Calculated properties

| Formula | Method | Remark | Energy relative to the fluorite structure [meV/atom] |
|---|---|---|---|
| anatase hafnium(IV) oxide | MS2 | doubtful: it includes the strain energy of another functional's geometry | -50.30 |
| m-zirconium(IV) oxide | PBEsol | - | -47.02 |